Calculated properties

According to r2SCAN meta-GGA, the Ni-Au-Sn compound NiAu2Sn2 (space group I4_1/amd, no. 141) has a mean atoms-in-molecules (AIM) charge on Ni of -0.17 e, a mean atoms-in-molecules (AIM) charge on Au of -0.58 e and a mean atoms-in-molecules (AIM) charge on Sn of 0.66 e.